Calculated properties

Compound, Case, Method, Remark, "C 1s binding energy (referenced to the vacuum level of the adsorbate-free surface, calibrated to one measured line) [eV]"
Si0.5Ge0.5(100)(2×1) surface with one chlorine atom bonded to each end of every dimer, "C atom (bonded to 2 C and N) of intact adsorbed aniline, coverage 0.82 per nm²", HSE06 ΔSCF on r²SCAN+rVV10 geometries, one random arrangement of the alloy, 291.54